formula & case & functional & remark & result \\
\hline
amorphous Zr2Al2O7 & reaction Al-O + H2 → Al-H + H-O of one molecule with one Al-O bond, at one 1.73 Å bond picked as typical, with the attacked Al bonded to 4 O, and the leaving O to 2 Al and 1 Zr at angles of 117° and 130° to the bond, before the molecule comes & r2SCAN+rVV10 & a learned potential made the glass & net atomic charge on the attacked Al (Bader) 2.48 e; atoms-in-molecules (AIM) net charge of the leaving oxygen -1.54 e \\
amorphous phase of AlN & reaction Al-N + H2S → Al-SH + H-N of one molecule with one Al-N bond, site: 1.97 Å Al–N bond (typical), attacked Al CN 4 (N), leaving N with 4 Al neighbours at 89°, 107° and 112° to the bond, end point of the reaction & r2SCAN+rVV10 & a learned potential made the glass; other bonds change too; the molecule falls apart with no barrier & net atomic charge on the attacked Al (Bader) 2.38 e; atoms-in-molecules (AIM) net charge of the leaving nitrogen -2.04 e; net Bader charge on the reacting molecule's S -1.02 e; partial charge (Bader) on the transferred H 0.36 e \\
amorphous phase of Al3O3N & reaction Al-N + NH3 → Al-NH2 + H-N of one molecule with one Al-N bond, at one 1.88 Å bond picked for a low transition state and for a low product, with the attacked Al bonded to 4 O and 1 N, and the leaving N to 4 Al at angles of 89°, 109° and 110° to the bond, at the transition state & r2SCAN+rVV10 & a learned potential made the glass; other bonds change too; the attacked bond doesn't fully break & net atomic charge on the attacked Al (Bader) 2.50 e; atoms-in-molecules (AIM) net charge of the leaving nitrogen -2.19 e; net Bader charge on the reacting molecule's N -1.53 e; partial charge (Bader) on the transferred H 0.41 e \\